According to MACE-MPA-0 (machine-learned potential), Zn4Se3S in Pm-3m has a formation enthalpy of -0.44 eV per atom. At the GGA-PBEsol level, Li4AsH in I41/a shows a volume per atom of 14.8 Å³ per atom. At the r²SCAN level, LiSbVO4 in P4322 shows a net spin moment of 0.14 μB/atom. According to GGA-PBEsol, SrCaVO4 in I4mm (under uniaxial strain of -2.4% in the [001] direction) has a net spin moment of 0.10 μB/atom. At the MACE-MPA-0 (machine-learned potential) level, CuCo in P-6m2 shows a formation enthalpy of 0.15 eV per atom. According to AM05, MnS2 in Pa-3 has a calculated bandgap energy of 0.00 eV. At the GW (G0W0 from PBEsol) level, InGaAl2Se6 in Pm (+4.5% shear strain between [001] and [010]) shows a calculated Eg^dir of 1.839 eV. According to LDA, ordered SnS1.5Se0.5 in Cm (Cm site ordering, fraction of unlike pairs = 38%) has a volume per atom of 22.3 Å³ per atom. At the LDA level, TiWN in Cm shows a volume per atom of 11.7 Å³ per atom. According to PBE+U, Ag3MnF6 in R-3 has a lattice parameter a of 9.905 Å and a length of lattice vector c of 11.21 Å. According to HSE, ZrSi2N4 in R3m has a calculated bandgap energy of 3.33 eV. At the PW91 level, RbAlO2 in Fd-3m ((001) in-plane biaxial strain of +2.4%) shows a calculated Eg^dir of 3.363 eV. According to GGA-PBEsol, orthorhombic LuCrO3 (at 9 gigapascals) (remark: not the ground state; without LO-TO splitting) has a highest optical phonon frequency at Γ of 689 cm⁻¹. According to GGA-PBE, GaB2As3 in Imm2 ((001) in-plane biaxial strain of -0.5%) has a volume per atom of 16.6 Å³ per atom. At the PBE+D3(BJ) level, Se2S in C2 (-3% biaxial strain in the (001) plane, other dimensions held) shows a lowest zone-centre optic mode frequency (negative when imaginary) of 135.4 cm⁻¹. At the PW91 level, a sheet of TaSnSe2S2 (remark: doubtful) shows a work function φ of 5.16 eV.